Formula, Case, Theory, Remark, "log₁₀ of the equilibrium fractional surface coverage of the undissociated molecule at 250 °C, reactions excluded"
non-crystalline HfO₂ with 6.7 surface OH groups per square nanometer, "Hf(NO3)4 adsorbed on a full inhibitor layer of aniline (bound by aniline + OH* → C6H6N* + H2O; 4.2 per nm²), less one molecule per cell,, 1.19 nm² slab cell, gas phase at 10 Pa", transition-state theory on optB88-vdW//r²SCAN+rVV10, not checked against measurements; one patch of a glass that a learned potential made; with estimated vibrations, -5.2